Computed values

We ran HSE06 hybrid DFT on Bi2O2Se (C2/m) and found that its calculated energy band gap is 1.62 eV.